DFT results

monoclinic TlInBi2O8 in No. 12 by r²SCANh => cell volume per atom 15.7 Å^3/atom
tetragonal Ir5Ni in No. 123, (110) plane strained biaxially by +2% by HSE06 (remark: without LO-TO splitting) => top zone-centre optical mode 246 1/cm